DFT results

complexation of aqueous [Mo(OH)$_{4}$(H$_{2}$O)$_{2}$] by C$_{2}$H$_{4}$O$_{2}$ to form [Mo(C$_{2}$H$_{3}$O$_{2}$)(OH)$_{3}$(H$_{2}$O)$_{2}$] with loss of H$_{2}$O, ligand, in any protonation state: acetate | ωB97M-V/C-PCM//B3LYP-D4 with no outer waters (remark: not checked against measurements, and ωB97M-V/SMD's mean absolute error on binding constants is 9.3 log units) | base-10 logarithm of the equilibrium constant at 25 °C: 6.0